Calculated properties

Formula & Space group & Case & Method & Remark & Result \\
\hline
CrB-type tantalum monoboride & - & +1% biaxial strain in the (001) plane, other dimensions held & r2SCAN & - & density of states within about 0.2 eV of the Fermi energy 0.204 states/eV per atom; avg. Fermi velocity v$_{F}$ 6.794 10⁵ m/s; strain energy E$_{s}$ 4.827 meV/atom; ⟨σ$_{∥}$⟩ (tension positive) 6.867 GPa \\
rhombohedral AlLaS$_{3}$ & R$\bar{3}$c & - & r2SCAN & - & theoretical energy gap 1.78 eV \\
hexagonal Co$_{3}$Sc$_{2}$Si & P6$_{3}$/mmc & - & r2SCAN & - & stiffness matrix element C44 65.93 GPa; Hill-averaged Poisson ratio 0.279; polycrystalline longitudinal elastic wave velocity v$_{l}$ 6.807 km s⁻¹; v$_{t}$ (polycrystal) 3.769 km s⁻¹; Debye temperature from elastic wave velocities 527.8 K \\
orthorhombic O$_{8}$VW$_{3}$ & Immm & -3.6% uniaxial strain along [001] & SCAN+rVV10 & - & theoretical energy gap 0.00 eV \\
tetragonal Cd$_{2}$HgS$_{2}$Se & I4mm & - & MACE-MPA-0 (machine-learned potential) & - & stiffness matrix element C44 24.33 GPa; Hill-averaged Poisson ratio 0.329; polycrystalline longitudinal elastic wave velocity v$_{l}$ 3.706 km s⁻¹; v$_{t}$ (polycrystal) 1.871 km s⁻¹; Debye temperature from elastic wave velocities 222.1 K \\
TaCo & Pm-3m & - & r2SCAN & not the ground state & net magnetic moment μ 0.92 μB per atom \\
trigonal AsO$_{6}$SbSr & P$\bar{3}$1m & - & r2SCAN & - & m$_{e}$* 0.53 mₑ \\
perovskite potassium tantalum oxide & - & +1% biaxial strain in the (110) plane & r2SCAN & doubtful & harmonic average of the effective mass of holes over crystal directions 1.488 mₑ \\